Calculations on an Al atom (bonded to 6 O at 1.88 to 2.05 Å; 3.9 Å into the amorphous Al2O3 from the electrode's outer plane) in a stack of a-Al2O3 between two TaN(001) contacts (4.8 extra O/nm²) with r2SCAN ΔSCF (remark: atoms' shifts narrowly missed their lab check; one small model of the interface; the stack has a lower, rebuilt form; the shift's zero is unsure by a few tenths of an eV; the frozen core made Al's shifts 12% off in test molecules) yield an Al 2p XPS chemical shift referenced to the average binding energy of amorphous Al2O3 sites 3 to 5.5 Å from the metal of 0.22 eV. With PBEsol ΔSCF on HSE06 geometries, we obtain for an Al atom (bonded to 4 O at 1.75 to 1.77 Å; 3.8 Å into the amorphous Al2O3 from the interface) in a stack of o-phase HfO2(100) on an amorphous Al2O3 layer (remark: atoms' shifts narrowly missed their lab check; one small model of the interface; the frozen core made Al's shifts 12% off in test molecules) an Al 2p binding energy shift relative to the average inside the amorphous Al2O3 of 0.33 eV, an Al 2p binding-energy shift in the initial-state approximation, referenced to the mean line inside the amorphous Al2O3 layer of 0.30 eV and a final-state (relaxation) component of the Al 2p chemical shift referenced to the mean peak position inside the amorphous Al2O3 of 0.03 eV. With PBEsol ΔSCF on r2SCAN geometries, we obtain for Cl on O's site next to interstitial O in alpha-Al2O3 in R-3c (charge -1, atom: Al with 5 O at 1.79 to 2.04 Å and 1 Cl at 2.16 Å, 2.2 Å from the defect) (remark: such values missed their lab check, which had only other elements) an Al 2p BE shift vs. pristine crystal of -0.48 eV. Calculations on a complex of a native N interstitial and H in an interstitial position (N_i–H_i) in wurtzite AlN in P6_3mc (charge 0, atom: Al with 5 N at 1.87 to 2.10 Å, 1.9 Å from the defect) with HSE06 ΔSCF on r2SCAN geometries (remark: such values missed their lab check, which had only other elements) yield an Al 2p BE shift vs. pristine crystal of 0.07 eV. With PBEsol ΔSCF on HSE06 geometries, we obtain for an Al atom (bonded to 5 O at 1.82 to 1.93 Å; 2.3 Å from the defect's centre; 4.2 Å into the amorphous Al2O3 from the interface at the N face (000-1) of GaN) at interstitial H (charge +1; 3.5 Å into the amorphous Al2O3 from the interface at the N face (000-1) of GaN) in a stack of Al2O3 on GaN(0001) (remark: atoms' shifts narrowly missed their lab check; one small model of the interface; the glass has partly ordered; includes a wider rearrangement of the stack; the frozen core made Al's shifts 12% off in test molecules) an Al 2p XPS peak shift toward higher binding energy from the average position inside the amorphous Al2O3 before the defect is introduced of 0.72 eV, an Al 2p initial-state shift with respect to the average binding energy in the interior of the amorphous Al2O3 without the defect of 0.73 eV and a core-hole screening part of the aluminum 2p XPS peak shift from the mean position inside the defect-free amorphous Al2O3 layer of -0.01 eV. Calculations on Al on Si's site next to C on Si's site in β-Si3N4 in P63/m (charge -1, atom: Al with 4 N at 1.83 to 1.86 Å, part of the defect) with HSE06 ΔSCF on r2SCAN geometries (remark: such values missed their lab check, which had only other elements) yield an Al 2p binding energy minus that of aluminum substituting for silicon in charge state -1 of 0.14 eV. Calculations on an Al atom (bonded to 4 O at 1.78 to 1.83 Å; 2.2 Å from the defect's centre; 1.2 Å into the amorphous Al2O3 from the interface) at an O vacancy (charge +2; 0.4 Å into the amorphous Al2O3 from the interface) in a stack of a-Al2O3/a-InGaZnO4 stack with HSE06 ΔSCF (remark: atoms' shifts narrowly missed their lab check; one small model of the interface; includes a wider rearrangement of the stack; atoms move off their sites; the frozen core made Al's shifts 12% off in test molecules) yield a XPS binding-energy shift of Al 2p from the same atom's defect-free value of 0.47 eV. Calculations on a complex of a substitutional Al impurity at the Hf site and a substitutional Al impurity at the Hf site (Al_Hf–Al_Hf) in ordered Hf0.5Zr0.5O2 in Pc (polar orthorhombic phase, Hf and Zr in alternate (001) planes, charge -2, atom: Al with 6 O at 1.85 to 2.22 Å, part of the defect) with r2SCAN ΔSCF (remark: such values missed their lab check, which had only other elements) yield an Al 2p binding energy minus that of aluminum substituting for hafnium in charge state -1 of -0.56 eV, an initial-state Al 2p binding-energy shift with respect to the Al_Hf defect with charge -1 of -0.59 eV and a final-state relaxation contribution to the Al 2p BE shift (reference: Al on the Hf sublattice at charge -1) of 0.03 eV. With PBEsol ΔSCF on r2SCAN geometries, we obtain for an Al atom (bonded to 1 O at 1.88 Å, 1 N at 2.00 Å and 3 Ti at 2.81 to 2.98 Å; bonded to the added N; in the electrode's outer plane) at interstitial N (0.4 Å outside the electrode's outer plane) in a stack of monoclinic HfO2(001) between Ti3AlC(001) electrodes (remark: atoms' shifts narrowly missed their lab check; one small model of the interface; the stack's own moments are left out; the frozen core made Al's shifts 12% off in test molecules) a XPS binding-energy shift of Al 2p from the same atom's defect-free value of 0.43 eV, an initial-state contribution to the Al 2p core-level shift relative to the same atom without the defect of 0.25 eV and a contribution of final-state screening to the aluminum 2p XPS shift compared with the same atom without the defect of 0.18 eV. With PBEsol ΔSCF on r2SCAN geometries, we obtain for a complex of a Ga monovacancy and a substitutional Al impurity at the Ga site (V_Ga–Al_Ga) in beta-Ga2O3 (charge -3, on the Ga site with 4 O at 1.84 to 1.87 Å, atom: Al with 6 O at 1.87 to 1.95 Å, part of the defect) (remark: such values missed their lab check, which had only other elements) an Al 2p binding energy minus that of aluminum substituting for gallium in charge state 0 of -1.86 eV. With r2SCAN ΔSCF on HSE06 geometries, we obtain for an Al atom (bonded to 4 O at 1.69 to 1.90 Å; 6.0 Å into the amorphous Al2O3 from the interface) in a stack of Al2O3 on In0.5Ga0.5As(110) (remark: atoms' shifts narrowly missed their lab check; one small model of the interface; the alloy is an ordered stand-in; the frozen core made Al's shifts 12% off in test molecules) an Al 2p binding energy shift relative to the average inside the amorphous Al2O3 of -0.41 eV. Calculations on a complex of a substitutional Sn impurity at the Ga site and a substitutional Al impurity at the Ga site (Sn_Ga–Al_Ga) in ZnGaInO4 in P2/m (Ga and Zn ordered in rows, charge +1, atom: Al with 5 O at 1.80 to 2.09 Å, part of the defect) with HSE06 ΔSCF on r2SCAN geometries (remark: such values missed their lab check, which had only other elements) yield an Al 2p binding energy minus that of aluminum substituting for gallium in charge state 0 of 0.37 eV. With PBEsol ΔSCF on HSE06 geometries, we obtain for an Al atom (bonded to 4 O at 1.75 to 1.85 Å; 3.6 Å from the defect's centre; 1.5 Å into the amorphous Al2O3 from the interface) at interstitial H (charge +1; 4.0 Å into the amorphous Al2O3 from the interface) in a stack of a-Al2O3/a-SiO2 stack (remark: atoms' shifts narrowly missed their lab check; one small model of the interface; the frozen core made Al's shifts 12% off in test molecules) a XPS binding-energy shift of Al 2p from the same atom's defect-free value of 0.51 eV, an initial-state contribution to the Al 2p core-level shift relative to the same atom without the defect of 0.51 eV and a contribution of final-state screening to the aluminum 2p XPS shift compared with the same atom without the defect of 0.00 eV. With PBEsol ΔSCF on HSE06 geometries, we obtain for an Al atom (bonded to 3 O at 1.77 to 1.81 Å and 1 N at 1.89 Å; 1.0 Å into the amorphous Al2O3 from the interface at the N face (000-1) of Al0.25Ga0.75N) in a stack of Al2O3 on (0001) Al0.25Ga0.75N (remark: atoms' shifts narrowly missed their lab check; one small model of the interface; the glass has partly ordered; the frozen core made Al's shifts 12% off in test molecules; includes this model's interface dipole) an EB − ⟨EB⟩ for Al 2p (average taken inside the Al0.25Ga0.75N) of 0.95 eV, an initial-state (IS) term of the Al 2p core-level shift (CLS) with the mean line inside the Al0.25Ga0.75N set to zero of 0.47 eV and an electronic relaxation contribution to the Al 2p BE shift from the average over interior aluminum atoms of the Al0.25Ga0.75N of 0.48 eV. Calculations on an Al atom (bonded to 4 O at 1.72 to 1.81 Å; 1.9 Å into the amorphous Al2O3 from the interface) in a stack of a-Al2O3/1L-MoS2 heterostructure with r2SCAN ΔSCF on HSE06+D3(BJ) geometries (remark: atoms' shifts narrowly missed their lab check; one small model of the interface; the frozen core made Al's shifts 12% off in test molecules) yield an Al 2p binding energy shift relative to the average inside the amorphous Al2O3 of 0.61 eV. Calculations on an Al atom (bonded to 5 O at 1.72 to 2.21 Å; 1.9 Å into the amorphous Al2SiO5 from the interface at the Ga face (0001) of GaN) in a stack of Al2SiO5 on (0001) GaN with HSE06 ΔSCF (remark: atoms' shifts narrowly missed their lab check; one small model of the interface; the frozen core made Al's shifts 12% off in test molecules) yield an Al 2p binding energy shift relative to the average inside the amorphous Al2SiO5 of -0.45 eV. Calculations on an Al atom (bonded to 3 O at 1.80 to 1.88 Å and 1 C at 1.99 Å; 3.1 Å from the defect's centre; 0.9 Å into the amorphous Al2O3 from the interface at the C face (000-1) of 4H-SiC) at a C dangling bond (backed by three Si) (charge 0; spin moment 1 μB; 1.1 Å into the 4H-SiC from the interface at the C face (000-1) of 4H-SiC) in a stack of Al2O3 on (0001) 4H-SiC with HSE06 ΔSCF (remark: atoms' shifts narrowly missed their lab check; one small model of the interface; the mean of any spin-split line; the frozen core made Al's shifts 12% off in test molecules) yield a XPS binding-energy shift of Al 2p from the same atom's defect-free value of -0.05 eV. Calculations on an Al atom (bonded to 5 O at 1.83 to 1.95 Å; 1.6 Å from the defect's centre; 0.1 Å into the amorphous ZrO2 from the interface) at an O vacancy (charge +2; 1.7 Å into the amorphous ZrO2 from the interface) in a stack of amorphous ZrO2 on amorphous Al2O3 with PBEsol ΔSCF on HSE06 geometries (remark: atoms' shifts narrowly missed their lab check; one small model of the interface; includes a wider rearrangement of the stack; the frozen core made Al's shifts 12% off in test molecules; includes this model's interface dipole) yield an Al 2p XPS peak shift toward higher binding energy from the average position inside the amorphous Al2O3 before the defect is introduced of 0.66 eV, an Al 2p initial-state shift with respect to the average binding energy in the interior of the amorphous Al2O3 without the defect of 0.97 eV and a core-hole screening part of the aluminum 2p XPS peak shift from the mean position inside the defect-free amorphous Al2O3 layer of -0.31 eV. With PBEsol ΔSCF on r2SCAN geometries, we obtain for a complex of a Ga monovacancy and a substitutional Al impurity at the Ga site (V_Ga–Al_Ga) in hexagonal GaN (charge -3, atom: Al with 4 N at 1.79 to 1.93 Å, part of the defect) (remark: such values missed their lab check, which had only other elements) an Al 2p binding energy minus that of aluminum substituting for gallium in charge state 0 of -1.49 eV. With PBEsol ΔSCF on r2SCAN geometries, we obtain for an Al atom (bonded to 5 O at 1.75 to 1.99 Å; 4.0 Å into the amorphous Al2O3 from the electrode's outer plane) in a stack of a-Al2O3 between two TiN(001) contacts (5.2 extra O/nm²) (remark: atoms' shifts narrowly missed their lab check; one small model of the interface; the stack has a lower, rebuilt form; the shift's zero is unsure by a few tenths of an eV; the frozen core made Al's shifts 12% off in test molecules) an Al 2p XPS chemical shift referenced to the average binding energy of amorphous Al2O3 sites 3 to 5.5 Å from the metal of -0.28 eV, an Al 2p binding energy shift due to initial-state effects, relative to the mean over Al atoms in the amorphous Al2O3 lying 3 to 5.5 Å from the metal of -0.28 eV and an Al 2p final-state shift vs. the mean BE in a-Al2O3 at 3–5.5 Å from the metal of 0.00 eV.